Computed values

We ran GGA-PBEsol on CaCu4SbAs (Cmmm) and found that its volume is 16.4 Å3/atom.

We ran GGA-PBEsol on Cd2FeHgTe4 (Pmm2) (+0.75% uniaxial strain along [010]) and found that its volume is 32.0 Å3/atom.

When LiAgCrO4 (I-4) (+2.4% uniaxial strain along [001]) is calculated with PET-OMAD-S (machine-learned potential), the volume is 14.3 Å3/atom.

We ran WC on NaNbO3 (sodium metaniobate) (P4mm) and found that its ΔHf is -2.58 eV atom⁻¹. Measurements on NaNbO3 (rhombic, Pbcm) find a formation enthalpy of -1325 kJ/mol (298 K).

When Na3CrI6 (P-31c) is calculated with GGA-PBEsol, the magnetic moment is 0.30 μB/atom.

When Si2CN4 (Aea2) (-1.5% biaxial strain in the (010) plane) is calculated with GGA-PBEsol, the electron band mass is 1.05 m0.

When Co4CuIn3 (P3m1) is calculated with MACE-MPA-0 (machine-learned potential), the elastic constant C44 is 50.69 GPa, the Poisson's ratio (Voigt–Reuss–Hill average) is 0.371, the speed of sound (longitudinal, polycrystalline) is 3.880 km/s, the vt (polycrystal) is 1.756 km/s and the Debye temperature ΘD from the average sound velocity is 236.2 K.

When RuIrNi2Al4 (Pmm2) (+2.25% biaxial strain in the (001) plane) is calculated with TPSS (remark: doubtful: the k-mesh, or the interpolation on it, may be too coarse), the density of states N(E) averaged over approximately EF ± 0.2 eV is 0.425 states/eV per atom.

When ScPtCuSn (F-43m) is calculated with GGA-PBEsol (remark: without LO-TO splitting), the top zone-centre optical mode is 221 cm⁻¹.

We ran LDA on SrCaNb2O6 (P4/mmm) (remark: doubtful: it includes the strain energy of another functional's geometry) and found that its ΔHf is -3.30 eV atom⁻¹.

When ScCrC2 (P4/nmm) is calculated with HSE, the bulk modulus B is 217 GPa.

When CaCuSbTe3 (P21/m) is calculated with HSE, the avg. NN distance at the Ca site (10 neighbors) is 3.374 angstrom.

When FeCo4Pt (P6/mmm) is calculated with PET-OMat-S (machine-learned potential), the ΔHf is -0.02 eV atom⁻¹.

We ran PET-OMat-S (machine-learned potential) on NbSi7C8 (P3m1) and found that its volume is 11.0 Å3/atom.

We ran vdW-DF on LaCdPTe (R-3m) and found that its ΔHf is -0.94 eV atom⁻¹.

When Ta4Ti3 (P6/mmm) is calculated with r²SCAN, the volume is 17.7 Å3/atom.